## Si: silicon with 3 Ag and 1 H added, structure fe2a3a
PBEsol results
energy relative to the starting structure: -1.79 eV